Relaxed structures from a DFT study of interstitial H in amorphous In-Ti oxide (In:Ti = 5:1)

They can include metastable forms and reference structures, such as a clean host or a free molecule. Learned potentials proposed many of the starting structures, and made any amorphous part.

A periodic cell (HIn50O95Ti10, charge +1), relaxed in HSE06:
156
Lattice="12.5954 0 0 0 12.5954 0 0 0 12.5954" pbc="T T T"
O 9.944 0.136 0.197
In 4.442 11.029 0.198
In 1.248 9.415 0.254
In 10.046 10.565 0.274
In 7.746 0.106 0.44
In 1.574 2.323 0.538
O 7.777 7.347 0.535
O 2.218 11.345 0.544
O 5.662 0.256 0.617
O 12.475 1.115 0.559
O 3.613 2.183 0.625
O 0.674 7.431 0.599
O 7.998 10.629 0.614
In 4.53 7.234 0.663
In 11.057 7.443 0.667
O 10.512 5.409 0.847
O 7.802 3.144 0.933
In 7.859 5.29 1.021
In 5.058 3.482 1.337
O 5.695 5.456 1.507
O 2.822 8.518 1.629
O 9.894 8.759 1.79
In 7.648 8.979 1.816
In 11.145 0.651 2.074
O 0.732 5.585 2.124
In 11.627 4.262 2.203
O 4.729 10.924 2.241
O 5.707 8.084 2.281
O 0.542 9.69 2.307
O 0.928 3.136 2.45
Ti 1.329 7.447 2.497
O 10.48 11.295 2.514
O 7.941 0.529 2.578
In 1.735 11.462 2.59
In 5.218 0.365 2.681
O 10.42 2.507 2.699
O 2.976 6.36 2.811
In 8.072 2.642 2.919
O 3.539 3.652 2.905
Ti 2.138 4.758 3.024
O 5.89 2.455 3.053
O 7.881 5.104 3.079
O 3.038 0.473 3.226
In 4.091 9.25 3.23
O 12.136 7.451 3.318
O 0.266 0.235 3.387
In 11.243 9.4 3.36
In 6.099 6.373 3.463
O 7.701 9.9 3.704
In 8.85 11.682 3.759
In 1.613 1.853 3.961
O 11.021 4.736 4.152
O 1.913 7.982 4.338
O 2.623 10.532 4.275
O 7.672 7.29 4.631
O 5.396 0.1 4.726
In 4.759 3.235 4.703
O 1.699 5.101 4.78
O 5.007 5.325 4.823
In 8.923 5.44 4.815
O 10.575 0.554 4.855
O 8.54 3.225 4.896
O 4.675 8.268 4.923
O 12.397 10.621 4.943
In 10.714 2.755 4.96
O 9.899 9.279 5.05
In 12.186 6.27 5.207
In 3.355 6.558 5.178
Ti 8.05 8.895 5.31
In 3.404 12.279 5.303
Ti 12.326 12.395 5.284
O 0.118 2.385 5.413
O 2.997 2.401 5.417
Ti 1.266 9.378 5.364
O 8.499 11.676 5.769
O 1.44 0.08 5.932
O 10.243 6.373 6.043
O 12.523 8.242 6.047
In 6.477 11.948 6.33
O 6.663 9.794 6.447
In 1.498 3.673 6.495
O 5.603 2.903 6.582
O 2.203 9.746 6.789
In 9.651 0.442 6.915
O 7.739 5.203 6.903
In 4.553 9.079 6.899
O 4.482 11.492 6.93
O 9.888 2.554 6.99
In 7.649 3.038 6.951
O 0.142 5.208 6.959
In 10.813 8.953 6.99
H 9.136 10.848 6.974
O 3.385 7.297 7.082
O 8.628 8.232 7.148
O 11.718 12.434 7.151
O 7.518 0.921 7.34
O 3.078 4.746 7.427
O 9.532 10.563 7.842
In 9.405 6.268 7.92
In 0.811 0.663 8.053
O 2.032 2.32 8.094
In 4.265 3.137 8.15
Ti 6.567 6.064 8.164
O 5.918 7.786 8.169
Ti 2.672 6.328 8.468
In 7.574 9.517 8.467
O 10.899 7.567 8.602
O 11.984 9.985 8.748
In 12.355 6.025 8.823
O 1.287 7.555 8.77
In 1.617 9.63 8.807
O 5.612 4.783 8.896
O 4.018 9.648 8.945
O 6.715 11.512 8.877
O 2.078 11.848 8.923
In 10.207 2.719 9.041
In 4.325 11.741 8.998
O 9.794 0.415 9.092
O 10.5 4.849 9.134
O 5.302 1.215 9.224
O 7.95 2.659 9.158
Ti 7.113 0.745 9.267
O 7.863 6.388 9.366
Ti 10.808 11.423 9.391
O 12.2 2.073 9.488
O 1.476 5.14 9.683
O 3.76 6.694 9.801
In 1.436 3.083 10.043
O 3.605 3.301 10.148
In 5.042 8.341 10.228
In 11.191 8.621 10.382
O 7.249 8.781 10.399
O 12.112 12.133 10.491
O 9.918 10.442 10.574
In 4.668 5.007 10.879
O 1.561 9.869 10.879
O 12.039 6.469 11.002
O 4.015 12.109 11.032
O 7.487 0.916 11.081
In 1.689 11.955 11.058
O 1.968 1.382 11.212
O 10.04 2.928 11.199
Ti 7.793 7.219 11.222
In 4.335 1.627 11.331
In 7.774 3.056 11.335
In 10.372 5.12 11.283
In 11.304 1.24 11.447
O 5.884 6.676 11.422
O 9.68 7.441 11.377
O 8.269 5.13 11.568
O 5.692 3.337 11.811
In 1.303 5.818 11.838
O 0.688 3.835 12.008
O 4.627 9.082 12.124
O 11.656 9.345 12.318
O 3.302 5.73 12.397

A periodic cell (HIn50O95Ti10, charge +1), relaxed in r2SCAN:
156
Lattice="12.5954 0 0 0 12.5954 0 0 0 12.5954" pbc="T T T"
O 9.989 0.033 0.116
In 1.311 9.337 0.195
In 4.498 10.964 0.188
In 10.094 10.511 0.412
In 7.767 0.077 0.455
O 5.681 0.193 0.548
O 7.815 7.38 0.502
In 11.082 7.404 0.48
O 2.257 11.244 0.455
In 4.637 7.22 0.61
O 0.668 7.397 0.641
O 8.014 10.594 0.638
O 12.492 0.961 0.707
O 3.838 2.089 0.7
In 1.704 2.097 0.798
O 7.722 3.242 0.959
O 10.458 5.382 0.951
In 8.047 5.375 1.093
In 5.264 3.574 1.242
O 5.81 5.563 1.514
O 2.841 8.417 1.582
O 9.939 8.658 1.741
In 7.658 8.946 1.845
In 10.916 0.642 2.082
O 0.87 5.463 2.08
O 0.407 9.773 2.167
In 11.658 4.276 2.309
O 5.697 8.151 2.287
O 4.635 11.044 2.279
In 4.619 0.616 2.39
O 8.378 0.624 2.426
In 1.435 11.549 2.423
O 2.465 0.766 2.539
Ti 1.397 7.299 2.515
O 10.412 11.204 2.539
O 0.873 3.107 2.621
O 3.672 3.786 2.687
O 10.408 2.546 2.8
In 8.083 2.673 2.931
O 5.923 2.376 3.002
O 2.984 6.27 2.958
O 7.883 5.083 3.136
Ti 2.15 4.558 3.224
In 4.001 9.287 3.188
In 11.25 9.323 3.314
O 12.234 7.413 3.39
O 12.561 0.194 3.528
In 6.066 6.416 3.504
In 8.733 11.636 3.746
O 7.742 9.776 3.777
In 1.397 1.691 4.134
O 2.465 10.642 4.073
O 2.03 8.125 4.247
O 10.986 4.726 4.26
O 4.466 0.649 4.574
In 4.716 3.225 4.558
O 7.661 7.221 4.745
O 2.663 3.119 4.941
O 5.036 5.298 4.895
O 1.5 5.373 4.875
In 8.933 5.406 4.871
O 4.716 8.271 4.879
O 10.363 0.335 4.979
In 10.622 2.7 5.045
O 8.468 3.179 4.959
O 9.965 9.274 5.035
O 12.347 10.565 5.047
In 3.337 6.545 5.192
In 12.163 6.276 5.303
Ti 1.26 9.346 5.327
Ti 8.186 8.787 5.404
O 7.718 12.141 5.429
Ti 12.136 12.325 5.392
O 12.571 2.365 5.605
In 3.17 11.842 5.598
O 1.395 0.229 5.876
In 6.003 0.544 5.991
O 10.203 6.513 6.054
O 0.056 8.23 6.141
H 6.853 10.687 6.105
O 5.549 2.658 6.466
In 1.4 3.8 6.538
O 6.795 9.788 6.497
O 2.35 9.987 6.647
In 9.317 0.224 6.859
O 7.815 5.191 6.879
In 4.724 8.959 6.873
O 4.752 11.711 6.904
O 9.828 2.398 7.02
O 3.216 7.422 7.044
In 10.896 9.095 6.987
In 7.707 3.095 7.074
O 0.013 5.206 7.116
O 8.748 8.367 7.306
O 11.736 12.454 7.296
O 3.103 4.795 7.419
O 7.43 1.026 7.47
O 9.655 10.861 7.551
O 2.128 2.361 8.026
In 9.489 6.337 7.99
O 5.882 7.583 8.013
In 0.868 0.727 8.056
In 4.229 3.104 8.165
Ti 6.614 5.967 8.15
Ti 2.668 6.355 8.476
O 11.026 7.595 8.618
O 12.103 10.04 8.589
In 1.709 9.64 8.694
In 8.089 9.887 8.712
O 5.65 4.609 8.822
O 4.14 9.652 8.828
O 2.197 11.873 8.838
O 1.293 7.576 8.864
In 10.265 2.65 9.043
In 12.385 6.004 9.011
In 4.511 11.737 8.989
O 9.691 0.466 9.128
Ti 10.863 11.577 9.139
O 8.025 2.758 9.236
O 10.517 4.81 9.182
O 6.851 11.563 9.177
O 5.343 1.248 9.267
Ti 7.201 0.773 9.385
O 7.902 6.32 9.368
O 12.298 2.069 9.508
O 3.853 6.703 9.733
O 1.544 5.123 9.794
In 5.169 8.337 10.145
O 9.816 10.393 10.129
In 1.499 3.043 10.18
O 3.615 3.254 10.193
O 7.29 8.768 10.315
In 11.26 8.816 10.269
O 12.15 12.1 10.399
In 4.688 5.006 10.816
O 1.545 9.807 10.779
In 1.772 11.888 10.994
O 4.065 12.034 10.997
O 7.531 1.016 11.19
O 12.048 6.276 11.208
Ti 7.892 7.221 11.181
O 2.025 1.308 11.339
In 4.428 1.567 11.345
O 10.128 2.819 11.262
O 9.734 7.568 11.291
In 7.817 3.131 11.363
In 10.466 4.916 11.36
O 5.947 6.654 11.36
In 11.442 1.158 11.507
O 8.392 5.165 11.606
O 5.736 3.377 11.739
In 1.349 5.662 12.063
O 4.676 9.049 12.059
O 0.8 3.652 12.185
O 11.674 9.395 12.219
O 3.394 5.697 12.396

A periodic cell (HIn50O95Ti10, charge +1), relaxed in HSE06:
156
Lattice="12.5954 0 0 0 12.5954 0 0 0 12.5954" pbc="T T T"
O 10.005 0.016 0.148
In 1.271 9.35 0.199
In 4.47 10.958 0.19
In 7.765 0.043 0.449
O 7.82 7.374 0.494
In 11.078 7.39 0.472
In 10.13 10.511 0.483
O 2.24 11.243 0.452
O 5.689 0.139 0.589
In 4.644 7.226 0.613
O 0.657 7.401 0.649
O 12.479 1.016 0.692
O 3.851 2.069 0.7
O 8.051 10.579 0.659
In 1.715 2.101 0.795
O 10.469 5.372 0.943
O 7.724 3.255 0.973
In 8.034 5.373 1.087
In 5.251 3.572 1.248
O 5.801 5.558 1.509
O 2.809 8.422 1.6
O 9.964 8.653 1.745
In 7.669 8.932 1.84
In 10.951 0.641 2.091
O 0.85 5.468 2.103
O 0.345 9.854 2.123
In 11.646 4.273 2.318
O 5.702 8.143 2.292
O 4.556 11.032 2.274
In 4.616 0.602 2.395
O 8.33 0.619 2.42
In 1.466 11.546 2.439
O 2.46 0.773 2.54
Ti 1.389 7.287 2.519
O 0.868 3.114 2.618
O 10.398 11.223 2.581
O 3.644 3.799 2.669
O 10.408 2.527 2.809
In 8.074 2.656 2.928
O 5.905 2.398 3.008
O 2.955 6.271 2.958
O 7.888 5.133 3.132
Ti 2.134 4.56 3.219
In 3.98 9.276 3.188
In 11.253 9.325 3.326
O 12.248 7.433 3.397
O 12.57 0.193 3.542
In 6.083 6.413 3.496
In 8.698 11.649 3.733
O 7.771 9.764 3.769
In 1.388 1.702 4.128
O 2.447 10.633 4.101
O 10.982 4.725 4.255
O 2.008 8.132 4.25
In 4.705 3.247 4.55
O 4.479 0.606 4.561
O 7.658 7.229 4.772
O 2.662 3.121 4.928
O 8.473 3.189 4.939
O 5.013 5.314 4.855
O 1.499 5.371 4.869
In 8.929 5.399 4.871
O 4.689 8.292 4.88
O 10.389 0.344 5.015
In 10.625 2.7 5.046
O 9.973 9.229 5.037
O 12.353 10.57 5.06
In 3.324 6.559 5.169
In 12.161 6.275 5.307
Ti 1.252 9.343 5.346
Ti 8.196 8.786 5.401
O 7.709 12.165 5.419
Ti 12.148 12.32 5.401
O 12.576 2.397 5.595
In 3.163 11.838 5.605
O 1.4 0.242 5.865
In 5.991 0.55 5.996
O 10.199 6.463 6.068
O 0.037 8.236 6.135
H 6.847 10.679 6.088
O 5.537 2.661 6.456
In 1.405 3.81 6.531
O 6.796 9.783 6.471
O 2.312 9.982 6.671
In 9.301 0.233 6.853
O 7.805 5.169 6.894
In 4.745 8.906 6.88
O 4.723 11.769 6.926
O 9.816 2.407 7.016
O 3.224 7.4 7.031
In 10.892 9.098 6.992
In 7.712 3.085 7.074
O 0.045 5.231 7.118
O 8.769 8.391 7.311
O 11.788 12.439 7.307
O 3.098 4.794 7.427
O 7.42 1.03 7.474
O 9.67 10.884 7.526
O 2.134 2.37 8.016
In 9.497 6.337 7.994
O 5.904 7.535 7.985
In 0.894 0.734 8.063
In 4.223 3.125 8.155
Ti 6.627 5.942 8.168
Ti 2.68 6.354 8.472
O 11.03 7.587 8.625
O 12.088 10.024 8.603
In 1.669 9.643 8.71
In 8.105 9.91 8.713
O 5.654 4.598 8.829
O 4.206 9.643 8.813
O 1.32 7.573 8.858
O 2.195 11.868 8.851
In 10.279 2.649 9.037
In 12.396 6.012 9.014
In 4.518 11.723 9
O 9.742 0.476 9.101
Ti 10.884 11.589 9.106
O 8.026 2.734 9.246
O 10.528 4.806 9.176
O 6.871 11.581 9.17
O 5.353 1.244 9.293
Ti 7.181 0.789 9.393
O 7.92 6.309 9.369
O 12.316 2.077 9.508
O 3.877 6.697 9.706
O 1.551 5.132 9.788
O 9.805 10.413 10.073
In 1.505 3.052 10.183
O 3.621 3.259 10.181
In 5.175 8.333 10.156
O 7.3 8.745 10.294
In 11.175 8.821 10.264
O 12.139 12.104 10.393
In 4.69 5.007 10.818
O 1.58 9.819 10.793
In 1.779 11.893 10.995
O 4.075 12.04 11
O 7.541 1.005 11.198
O 10.137 2.816 11.249
O 12.048 6.244 11.212
Ti 7.883 7.209 11.17
O 2.041 1.307 11.332
In 4.401 1.577 11.336
In 10.451 4.914 11.347
O 5.959 6.65 11.346
O 9.723 7.534 11.29
In 7.81 3.117 11.374
In 11.419 1.141 11.503
O 8.387 5.147 11.609
O 5.729 3.379 11.751
In 1.356 5.678 12.049
O 4.702 9.047 12.07
O 0.887 3.668 12.184
O 11.644 9.381 12.195
O 3.396 5.749 12.366

A periodic cell (HIn50O95Ti10, charge +1), relaxed in r2SCAN:
156
Lattice="12.5954 0 0 0 12.5954 0 0 0 12.5954" pbc="T T T"
In 4.446 10.943 0.127
O 9.96 0.139 0.162
In 1.29 9.398 0.237
In 10.074 10.553 0.287
In 7.771 0.103 0.419
O 5.673 0.227 0.437
O 7.754 7.387 0.492
O 12.48 1.114 0.57
In 1.629 2.261 0.593
O 0.707 7.413 0.591
In 11.08 7.422 0.627
O 8.002 10.633 0.593
O 2.2 11.356 0.554
In 4.557 7.223 0.652
O 3.727 2.016 0.817
O 10.433 5.405 0.882
O 7.664 3.224 0.973
In 7.946 5.37 1.067
In 5.175 3.552 1.332
O 5.73 5.546 1.549
O 2.851 8.54 1.612
O 9.897 8.722 1.771
In 7.657 8.991 1.797
In 11.084 0.659 2.046
O 0.707 5.582 2.118
In 11.606 4.28 2.245
O 4.661 11.022 2.186
In 4.853 0.551 2.348
O 5.702 8.169 2.259
O 0.546 9.624 2.313
O 8.122 0.601 2.475
O 0.944 3.135 2.456
Ti 1.319 7.461 2.499
O 10.492 11.258 2.465
In 1.659 11.439 2.599
O 10.414 2.534 2.712
O 2.962 6.381 2.808
In 8.082 2.665 2.919
O 3.62 3.722 2.86
Ti 2.143 4.742 2.987
O 5.873 2.384 3.108
O 7.869 5.153 3.125
O 2.925 0.505 3.232
In 4.094 9.316 3.215
O 0.198 0.238 3.383
O 12.124 7.427 3.355
In 11.228 9.378 3.359
In 6.106 6.503 3.525
O 7.674 9.904 3.676
In 8.834 11.695 3.7
In 1.484 1.861 4.011
O 11.015 4.726 4.213
O 1.91 8.001 4.344
O 2.65 10.586 4.286
O 5.505 0.096 4.539
H 5.856 1 4.57
In 4.716 3.336 4.71
O 7.691 7.362 4.705
O 10.51 0.489 4.844
O 1.755 5 4.766
O 8.521 3.211 4.896
O 5.052 5.374 4.882
In 8.915 5.466 4.857
O 4.702 8.218 4.862
O 12.396 10.597 4.913
In 10.658 2.709 5.007
O 9.915 9.328 5.049
In 3.324 6.535 5.134
In 12.169 6.306 5.245
Ti 8.063 9.009 5.342
In 3.34 12.426 5.302
Ti 12.25 12.36 5.291
O 3.029 2.282 5.389
Ti 1.277 9.386 5.395
O 0.076 2.427 5.484
O 8.356 11.606 5.657
O 1.37 0.106 5.927
O 10.244 6.41 6.073
O 12.526 8.292 6.114
In 6.458 11.908 6.393
O 5.615 2.79 6.525
In 1.516 3.659 6.537
O 6.582 9.778 6.537
O 2.271 9.798 6.791
In 7.68 2.982 6.922
O 7.776 5.161 6.86
In 4.585 8.939 6.882
O 4.459 11.782 6.895
In 9.579 0.163 6.963
O 9.862 2.383 6.991
O 0.259 5.292 6.969
O 3.232 7.292 7.026
In 10.81 9.12 7.038
O 8.68 8.356 7.199
O 11.7 12.405 7.159
O 7.532 0.876 7.355
O 3.146 4.689 7.415
In 9.387 6.359 7.934
O 9.628 10.742 7.941
In 0.781 0.643 8.067
O 2.065 2.276 8.101
Ti 6.561 5.932 8.139
O 5.809 7.56 8.078
In 4.289 3.036 8.171
Ti 2.626 6.285 8.448
In 7.781 9.743 8.516
O 10.922 7.603 8.605
In 12.33 6.026 8.842
O 1.27 7.548 8.848
In 1.631 9.618 8.793
O 12.033 10.003 8.796
O 5.637 4.625 8.917
O 4.082 9.642 8.861
O 6.685 11.554 8.911
O 2.081 11.841 8.916
In 10.204 2.691 9.017
In 4.31 11.748 8.971
O 7.934 2.678 9.144
O 10.493 4.843 9.1
O 9.808 0.466 9.242
Ti 7.121 0.802 9.293
O 5.294 1.249 9.251
O 7.854 6.333 9.357
Ti 10.763 11.427 9.447
O 12.224 2.076 9.487
O 1.457 5.1 9.674
O 3.741 6.655 9.772
In 1.462 3.044 10.079
In 5.077 8.294 10.136
O 3.596 3.259 10.191
O 7.244 8.779 10.303
In 11.238 8.637 10.381
O 12.167 12.127 10.52
O 9.892 10.413 10.649
In 4.654 4.983 10.849
O 1.657 9.837 10.87
O 3.997 12.054 11.002
O 7.508 0.971 11.1
O 12.036 6.428 11.055
In 1.683 11.939 11.062
O 10.029 2.941 11.204
Ti 7.793 7.22 11.174
O 2.052 1.365 11.285
In 7.762 3.099 11.342
In 10.36 5.103 11.267
O 9.689 7.436 11.345
In 11.309 1.238 11.431
In 4.377 1.568 11.389
O 5.891 6.647 11.374
O 8.263 5.143 11.585
O 5.667 3.327 11.822
In 1.327 5.786 11.848
O 0.748 3.791 12.054
O 4.638 9.019 12.052
O 11.708 9.336 12.322
O 3.329 5.672 12.427

A periodic cell (HIn50O95Ti10, charge +1), relaxed in HSE06:
156
Lattice="12.5954 0 0 0 12.5954 0 0 0 12.5954" pbc="T T T"
In 4.414 10.934 0.116
O 9.967 0.12 0.167
In 1.269 9.388 0.235
In 10.087 10.551 0.293
In 7.765 0.073 0.408
O 5.673 0.186 0.454
O 7.758 7.385 0.48
O 12.452 1.179 0.572
In 1.63 2.272 0.59
O 0.693 7.402 0.607
In 11.075 7.412 0.628
O 8.027 10.619 0.611
O 2.165 11.346 0.551
In 4.549 7.234 0.654
O 3.728 2.007 0.813
O 10.474 5.398 0.872
O 7.646 3.238 0.999
In 7.911 5.373 1.064
In 5.19 3.538 1.339
O 5.719 5.543 1.534
O 2.838 8.535 1.613
O 9.913 8.719 1.77
In 7.67 8.976 1.796
In 11.089 0.66 2.046
O 0.696 5.59 2.178
O 4.591 11.012 2.17
In 4.821 0.538 2.333
In 11.607 4.284 2.267
O 5.704 8.163 2.261
O 0.537 9.623 2.306
O 8.136 0.586 2.456
O 0.967 3.142 2.461
Ti 1.306 7.458 2.511
O 10.492 11.263 2.48
In 1.662 11.425 2.603
O 10.422 2.529 2.719
O 3.636 3.748 2.833
O 2.938 6.391 2.804
In 8.083 2.63 2.917
Ti 2.154 4.744 2.994
O 5.864 2.36 3.116
O 7.869 5.216 3.12
O 2.917 0.496 3.24
In 4.075 9.308 3.209
O 0.204 0.231 3.374
O 12.124 7.442 3.381
In 11.226 9.379 3.364
In 6.108 6.502 3.515
O 7.69 9.877 3.68
In 8.816 11.671 3.679
In 1.481 1.857 4.017
O 10.998 4.726 4.221
O 2.637 10.577 4.295
O 1.895 8.002 4.353
O 5.493 0.071 4.522
H 5.835 0.976 4.513
In 4.709 3.344 4.703
O 7.668 7.362 4.749
O 1.816 4.984 4.768
O 5.035 5.382 4.846
O 10.55 0.504 4.854
O 8.515 3.212 4.88
In 8.896 5.445 4.863
O 4.689 8.239 4.861
O 12.401 10.6 4.914
In 10.663 2.708 5.01
In 3.321 6.552 5.121
O 9.904 9.328 5.055
In 12.128 6.328 5.252
In 3.335 12.408 5.296
Ti 12.254 12.355 5.278
O 3.03 2.304 5.369
Ti 8.07 8.987 5.353
Ti 1.264 9.381 5.409
O 0.085 2.474 5.468
O 8.354 11.695 5.63
O 1.37 0.135 5.898
O 10.21 6.392 6.074
O 12.498 8.309 6.116
In 6.459 11.924 6.38
O 5.613 2.823 6.527
In 1.523 3.681 6.526
O 6.603 9.8 6.541
O 2.213 9.802 6.81
In 7.677 2.963 6.926
O 7.776 5.136 6.885
O 0.259 5.315 6.945
In 4.642 8.878 6.889
O 4.471 11.872 6.909
In 9.594 0.171 6.97
O 9.849 2.382 6.991
O 3.241 7.286 7.016
In 10.799 9.13 7.047
O 11.723 12.414 7.144
O 8.687 8.376 7.216
O 7.525 0.868 7.384
O 3.14 4.693 7.439
In 9.394 6.359 7.941
O 9.639 10.759 7.94
In 0.8 0.652 8.043
O 2.052 2.293 8.091
O 5.833 7.508 8.062
In 4.291 3.051 8.172
Ti 6.58 5.898 8.164
Ti 2.642 6.289 8.445
In 7.797 9.774 8.527
O 10.928 7.598 8.599
In 12.342 6.03 8.829
O 1.291 7.543 8.843
In 1.597 9.615 8.805
O 4.145 9.637 8.829
O 12.016 9.995 8.825
O 5.644 4.614 8.937
O 6.697 11.563 8.945
O 2.071 11.841 8.919
In 10.213 2.689 9.017
In 4.306 11.736 8.969
O 10.509 4.841 9.098
O 9.857 0.462 9.24
O 7.941 2.661 9.156
Ti 7.101 0.807 9.305
O 5.3 1.253 9.27
O 7.876 6.312 9.364
O 12.231 2.073 9.498
Ti 10.776 11.424 9.464
O 1.462 5.106 9.658
O 3.765 6.653 9.746
In 1.466 3.048 10.075
In 5.087 8.289 10.136
O 3.599 3.257 10.188
O 7.256 8.754 10.28
In 11.193 8.62 10.382
O 9.89 10.415 10.644
O 12.156 12.116 10.553
In 4.651 4.982 10.855
O 1.679 9.842 10.877
O 12.037 6.422 11.04
O 3.994 12.059 10.997
O 7.511 0.974 11.111
In 1.676 11.942 11.057
O 10.032 2.943 11.196
Ti 7.786 7.206 11.166
O 2.048 1.364 11.289
In 7.761 3.093 11.347
In 10.358 5.103 11.263
O 9.681 7.41 11.341
In 11.299 1.236 11.431
In 4.359 1.573 11.386
O 5.908 6.641 11.354
O 8.268 5.129 11.601
O 5.662 3.325 11.831
In 1.327 5.804 11.824
O 0.816 3.809 12.044
O 4.656 9.017 12.047
O 11.693 9.317 12.308
O 3.325 5.732 12.384

A periodic cell (HIn50O95Ti10, charge -1), relaxed in r2SCAN:
156
Lattice="12.5954 0 0 0 12.5954 0 0 0 12.5954" pbc="T T T"
In 4.373 10.967 0.138
O 9.887 0.104 0.176
In 7.621 12.535 0.235
In 1.261 9.411 0.264
In 10.03 10.544 0.277
O 5.493 0.264 0.389
O 12.418 1.107 0.526
In 1.522 2.306 0.548
O 7.734 7.4 0.501
O 7.943 10.505 0.456
O 2.191 11.354 0.54
O 0.692 7.423 0.609
O 3.567 2.246 0.688
In 4.558 7.223 0.684
In 11.069 7.443 0.691
O 10.491 5.421 0.868
O 7.908 3.245 1.106
In 7.852 5.356 1.126
In 4.958 3.607 1.397
O 5.687 5.525 1.632
O 2.813 8.548 1.651
O 9.899 8.788 1.785
In 7.657 8.972 1.837
In 11.14 0.622 2.064
In 11.546 4.253 2.245
O 0.639 5.614 2.171
O 4.735 10.949 2.176
O 7.542 0.346 2.266
O 5.681 8.175 2.276
O 0.507 9.713 2.318
O 0.852 3.147 2.436
In 5.218 0.395 2.548
Ti 1.29 7.474 2.527
O 10.344 11.335 2.543
In 1.723 11.475 2.6
O 10.394 2.452 2.758
O 2.94 6.35 2.813
In 8.026 2.382 2.991
O 5.842 2.492 3.027
O 3.446 3.614 2.997
Ti 2.062 4.768 3.03
O 8.011 5.863 3.082
O 3.01 0.512 3.159
In 4.081 9.309 3.239
O 0.246 0.241 3.385
O 12.114 7.508 3.372
In 11.195 9.473 3.402
In 6.1 6.627 3.664
O 7.689 9.906 3.69
In 8.639 11.851 3.705
In 1.594 1.88 3.936
O 11.026 4.748 4.212
O 1.929 7.999 4.349
O 2.653 10.578 4.286
H 8.253 1.12 4.402
O 5.385 0.102 4.616
In 4.766 3.225 4.727
O 8.493 3.496 4.836
O 1.663 5.077 4.806
O 5.019 5.317 4.847
O 10.584 0.502 4.929
In 8.912 5.602 4.876
O 4.701 8.191 4.877
In 10.645 2.737 4.989
O 7.553 7.479 5.037
O 12.41 10.62 4.957
O 9.948 9.265 5.104
In 3.323 6.499 5.174
In 12.178 6.304 5.257
In 3.401 12.426 5.295
Ti 12.315 12.41 5.325
O 3.021 2.296 5.44
O 0.102 2.385 5.411
Ti 8.073 9.132 5.443
Ti 1.287 9.394 5.396
O 8.376 11.438 5.697
O 1.436 0.091 5.97
O 10.265 6.46 6.119
O 12.57 8.273 6.133
In 6.433 11.992 6.256
In 1.499 3.627 6.523
O 5.632 2.855 6.588
O 6.563 9.847 6.64
O 2.299 9.77 6.788
In 9.589 0.151 6.919
In 7.702 3.013 6.863
O 7.779 5.204 6.936
In 4.609 8.96 6.914
O 9.835 2.398 6.953
O 0.169 5.196 6.984
O 4.474 11.744 6.952
O 3.286 7.285 7.056
In 10.842 9.114 7.062
O 11.727 12.425 7.202
O 7.549 0.857 7.335
O 8.72 8.438 7.328
O 3.111 4.698 7.417
O 9.655 10.805 7.947
In 9.371 6.413 7.973
In 0.806 0.646 8.095
O 2.071 2.289 8.126
O 5.807 7.564 8.129
In 4.277 3.067 8.201
Ti 6.564 5.941 8.204
Ti 2.651 6.288 8.479
O 10.955 7.6 8.628
In 7.794 9.836 8.594
In 12.333 6.007 8.836
O 1.282 7.537 8.819
In 1.652 9.611 8.793
O 12.05 9.997 8.788
O 4.06 9.629 8.906
O 2.073 11.813 8.916
In 10.179 2.72 9.003
O 5.609 4.646 8.97
In 4.329 11.744 8.987
O 7.94 2.697 9.125
O 10.472 4.864 9.129
O 6.711 11.606 9.08
O 5.271 1.289 9.246
O 9.853 0.501 9.299
Ti 7.089 0.868 9.26
O 7.856 6.34 9.422
Ti 10.775 11.438 9.426
O 12.201 2.101 9.465
O 1.469 5.109 9.682
O 3.728 6.652 9.834
In 1.437 3.056 10.08
O 3.591 3.27 10.235
In 5.074 8.293 10.175
O 7.23 8.793 10.345
In 11.276 8.633 10.402
O 12.167 12.123 10.522
O 9.898 10.403 10.621
In 4.673 4.969 10.912
O 1.586 9.814 10.879
O 12.055 6.467 11.027
In 1.663 11.931 11.048
O 3.939 12.06 10.981
O 7.487 1.027 11.089
O 10.02 2.956 11.21
Ti 7.803 7.243 11.224
O 1.974 1.363 11.254
In 10.364 5.128 11.294
In 11.211 1.196 11.396
In 4.352 1.578 11.437
O 5.872 6.655 11.428
O 9.701 7.452 11.379
In 7.803 3.098 11.464
O 8.262 5.156 11.647
In 1.322 5.811 11.845
O 5.716 3.348 11.922
O 0.651 3.842 12.022
O 4.57 9.025 12.075
O 11.688 9.35 12.348
O 3.312 5.666 12.473
